Ti2CrN (R3m); DFT-PBEsol; average volume per atom 12.2 Å³/atom
Ni$_{4}$PtRu$_{2}$Mn (P4/mmm, No. 123); DFT-PBEsol; volumetric mass density 11.96 g/cm3; mean nearest-neighbour distance 2.543 angstrom; lattice parameter a 3.649 angstrom; unit-cell parameter c 7.165 angstrom; average Ru-site bond length (12 nearest neighbors) 2.565 angstrom
RhCo$_{4}$ (I4/m, No. 87), pressurized to 8 GPa; PBEsol+SOC; density of states N(E) averaged over approximately E$_{F}$ ± 0.2 eV 1.424 states/eV per atom; maximum site-projected spin moment 1.627 μ_B; magnitude of the largest atomic orbital magnetic moment 0.070 μ_B
Nb2Pd (P4/nmm); SevenNet-l3i5 (machine-learned potential); average volume per atom 17.4 Å³/atom
NbCaBa$_{2}$S$_{6}$ (C2/m, No. 12); DFT-r2SCAN; average distance from the S site to the atoms in its nearest-neighbour shell 2.440 angstrom
hexagonal Ni$_{3}$N; DFT-HSE06; average volume per atom 9.6 Å³/atom
C$_{3}$H$_{3}$IO$_{2}$ (Cmce, No. 64), pressurized to 1 GPa; r2SCAN+rVV10; CBM effective mass 1.80 m_0
SnGePb$_{4}$ (Cm, No. 8), uniaxially strained by -3% along [010], zero transverse strain; WC; density of states N(E) averaged over approximately E$_{F}$ ± 0.2 eV 0.211 states/eV per atom
La$_{2}$MgN (P6$_{3}$/mmc, No. 194), in the unit cell of MgSc$_{2}$N; MVS; theoretical band-gap energy 0.00 eV
In$_{2}$CaAs (P4/mmm, No. 123); DFT-r2SCAN; bulk elastic modulus 44 GPa
Zr$_{5}$HfC$_{3}$N$_{3}$ (Cm, No. 8), (001) in-plane biaxial strain of -1.2%; DFT-r2SCAN; longest C bond length in the first coordination shell 2.348 angstrom; strain perpendicular to the (001) plane 0.843 %
SnCdZn$_{2}$Ca$_{2}$Ba (R3m, No. 160); DFT-HSE06; theoretical band-gap energy 0.00 eV
MnC4N6 (P42/mnm); PET-OMat-S+D3(BJ) (machine-learned potential) (remark: not the ground state; without LO-TO splitting); top zone-centre optical mode 2293 1/cm
Ta$_{3}$ZrO$_{6}$ (R$\bar{3}$, No. 148); DFT-HSE06; average volume per atom 13.9 Å³/atom
Ga$_{2}$TeSe (P6$_{3}$mc, No. 186), (0001) in-plane biaxial strain of +0.8%; r2SCAN+D3(BJ); lattice parameter a 3.949 angstrom; unit-cell parameter c 16.45 angstrom; volumetric mass density 5.173 g/cm3; mean nearest-neighbour distance 2.501 angstrom; min. Te–1NN distance 2.627 angstrom; longest Te bond length in the first coordination shell 2.627 angstrom
CuAuInAlTe4 (I-4), -1.6% biaxial strain in the (110) plane; DFT-HSE06; average volume per atom 29.7 Å³/atom